{"formula": "Zn₄STe₃", "sg": "#121", "xc": "PBEsol", "volume per atom [Å^3/atom]": 25.5}
{"formula": "CuPt₂", "sg": "#15", "xc": "r2SCAN", "electronic DOS in a window of about ±0.2 eV centered on the Fermi energy [states/eV per atom]": 1.058, "ħω_p (directional average) [eV]": 4.731, "orientation-averaged ρλ product [10⁻¹⁶ Ω m²]": 8.687}
{"formula": "PbCaAgNaCl₆", "sg": "#146", "xc": "r2SCAN+rVV10", "remark": "doubtful", "hole conductivity effective mass (directional harmonic mean) [mₑ]": 6.529}
{"formula": "ZnTe", "xc": "PBEsol+D3(BJ)", "calculated bandgap energy [eV]": 1.59, "measured": "band gap = 2.2 eV (sphalerite)"}